TM run on CdAlF5 [Immm], keeping the CuAlF5 lattice finished: theoretical band gap Eg = 5.45 eV
PBEsol run on Ge5Si2 [R3m], at 3 GPa finished: atomic volume = 21.1 Å³/atom